First-principles data

Calculations on an H atom (neighbours Ga at 1.63 Å (which has 4 O); nearest O at 2.56 and 2.61 Å) at interstitial H (charge -1; as H on metal; nearest metals Ga at 1.6 Å, In at 2.9 Å, In at 3.1 Å, Zn at 3.2 Å and In at 3.3 Å) in amorphous InGaZnO_x (In/Ga/Zn molar ratio 10/1/1) with r²SCAN (remark: such values missed their lab check, which had only other elements; a learned potential made the glass; the structure isn't a minimum in HSE06; usually not the lowest form at this charge) yield a quadrupole coupling C_Q of ²H of 0.059 MHz and a field-gradient asymmetry η of 0.04.
Calculations on a nickel interstitial defect (Ni_i) in ordered GeSe0.25S0.75 (P-1, triclinic) (alloy with ordered site occupancies) with HSE06 (remark: a lower state may be missing; a charge may not be stable; a further charge may be stable; this method missed its lab check) yield a lowest stable charge of -2 e.